Calculated properties

## CuAl2 in I4/mcm, Au on Cu's site, rich limits set by the pure elements or spontaneous vacancies, ignoring other compounds
optB86b-vdW on r²SCAN geometries results
remark: not checked against measurements
solution energy (Cu-rich, Au from bulk Au): -0.14 eV
solution energy (Al-rich, Au from bulk Au): -0.62 eV

## LiPt in P-6m2
RPBE + Boltzmann transport with electron-phonon scattering results
remark: the same calculation in r2SCAN missed its lab check
phonon-limited resistivity at 295 K (along a): 3.58 μΩ cm
phonon-limited resistivity at 295 K (along c): 11.4 μΩ cm
phonon-limited resistivity at 295 K (from the conductivity's mean over directions): 4.64 μΩ cm
electron mean free path at 295 K, as ρλ over the phonon-limited resistivity: 23.0 nm